* Sn2CO2, two-dimensional structure: PBEsol CBM depth below vacuum 6.20 eV
* HfSiC2 (space group P63mc), +1% (0001) biaxial strain: HSE06@PBE computed smallest direct gap 1.941 eV
* Sr2InNbS6 (space group Pmm2): PBE electron band mass 0.75 m_0
* InAl (space group R-3m): optB88-vdW (remark: doubtful) ⟨vF⟩ 13.55 10⁵ m/s
* Ba2PbSnO6 (space group P4/mmm), +1.5% (001) biaxial strain: PBE lattice strain perpendicular to the (001) planes -0.740 %
* WTe2, two-dimensional structure, isotropic in-plane strain of +1.6%: CHGNet 0.3.0 (machine-learned potential) lowest zone-centre optic mode frequency (negative when imaginary) 82.00 cm-1
* Sn2GeSi (space group Cm): PBE+D3 formation energy from the elements 0.22 eV atom⁻¹
* VHfCN (space group R3m): SevenNet-l3i5 (machine-learned potential) bulk modulus B 309 GPa
* In4PAs2Sb (space group Pm), -1.5% (001) biaxial strain: PBEsol maximum first-shell bond length around phosphorus 2.591 angstrom, lattice strain perpendicular to the (001) planes 0.963 %
* In3Al2N5 (space group R3m): HSE06 computed smallest direct gap 1.400 eV; vs experimental value: Al0.40In0.60N (alloy, P63mc): optical gap 2.3 eV (film, 298 K, apparent gap, high residual carrier concentration, optical transmittance)
* hexagonal Laves phase HfAl2, +0.8% (0001) biaxial strain: PBEsol volume per atom 17.1 A^3/atom
* HfTaCN (space group R3m), keeping the HfZrCN lattice: r2SCAN average nearest-neighbor distance 2.280 angstrom, avg. NN distance at the Ta site (6 neighbors) 2.292 angstrom